DFT results

| formula | space group | theory | result | measured |
|---|---|---|---|---|
| Ba2Cu3O4Cl2 | I4/mmm | r2SCAN+rVV10 | formation energy -1.82 eV/atom | - |
| CrWCl₆ (chromium tungsten chloride) | R3, #146 | r2SCAN+U | formation energy -1.24 eV/atom | - |
| RbB₆H | Pm3̄m, #221 | DFT (r2SCAN) | formation energy 0.41 eV/atom | - |
| KMn₂Zn₂As₃ (potassium manganese zinc arsenide) | P4̄m2, #115 | DFT (r2SCAN) | magnetic moment 0.00 μB/atom | - |
| CaMg(CO₃)₂ | P2₁/c, #14 | DFT (r2SCAN) | density 2.80 g/cm³; cohesive energy 5.89 eV/atom | CaMg(CO3)2 (dolomite, R-3): density = 2.85 g/cm³ |
| TlB3O6 | C2 | r2SCAN+rVV10 | density 4.73 g/cm³; energy above competing phases 50 meV/atom; cohesive energy 5.95 eV/atom | - |
| La-Ni-Al compound LaNi₂Al₅ | Immm, #71 | DFT (r2SCAN) | volume 17.0 Å³/atom | - |
| cubic TiF₃ | - | DFT (r2SCAN) | largest atomic moment 0.73 μB; magnetisation 0.19 T; size of the spin polarisation at Fermi level 100 %; lead of parallel spins over the best other order 40 meV per magnetic atom | - |
| Cr₂SbAsO₆ | R3, #146 | hybrid DFT (HSE06) | volume 15.5 Å³/atom | - |
| BaLa2H7 | I4/mmm | DFT (r2SCAN) | magnetic moment 0.00 μB/atom | - |
| Li₂SiF₆ | P312, #149 | DD-r2SCANH | excess of the least direct gap over the band gap by DD-r2SCANH 0.17 eV | - |
| Ti₃C (titanium carbide) | P3̄m1, #164 | DFT-PBE | calculated band gap 0.00 eV | - |